Calculated properties

ordered ZrTiGe₀.₅Si₀.₅ (P4mm, tetragonal), neutral point defect Arᵢ, supercell size: 24 atoms, reference: pure elements | HSE06 hybrid DFT (remark: doubtful: it includes the strain energy of another functional's geometry) | defect formation energy 7.30 eV
LiTiIrSi (F-43m), neutral Si vacancy, 64-atom cell, from the pure elements | r2SCAN meta-GGA | defect formation energy 4.84 eV
Ca₂Pt₂Ge (Fdd2, orthorhombic), neutral point defect V_{Ge}, supercell size: 30 atoms, reference: pure elements | DFT (PBEsol) | defect formation energy 2.34 eV
ordered In₀.₇₅Al₀.₂₅P₀.₇₅Sb₀.₂₅ (Pm, monoclinic), neutral point defect Sbᵢ, supercell size: 32 atoms, reference: pure elements | MACE-MPA-0 (machine-learned potential) | defect formation energy 2.39 eV
SrPtNiGa₂ (P4/nmm, tetragonal), neutral point defect Ni_{Ga} (4-fold site), supercell size: 30 atoms, reference: pure elements | MS1 (remark: doubtful: it includes the strain energy of another functional's geometry) | defect formation energy 1.56 eV
MoSeTe (P3̄m1, trigonal), neutral point defect V_{Se} (site 2 of 2), supercell size: 36 atoms, reference: pure elements | HSE06 hybrid DFT (remark: doubtful: it includes the strain energy of another functional's geometry) | defect formation energy 3.51 eV
Sc2AgAl2 (P4/mbm), neutral Al interstitial, 30-atom cell, from the pure elements | HSE06 hybrid DFT (remark: doubtful: it includes the strain energy of another functional's geometry) | defect formation energy -0.27 eV
TiTaC (R3m), neutral Ti vacancy (site 1 of 2), 24-atom cell, from the pure elements | r2SCAN meta-GGA | defect formation energy 4.15 eV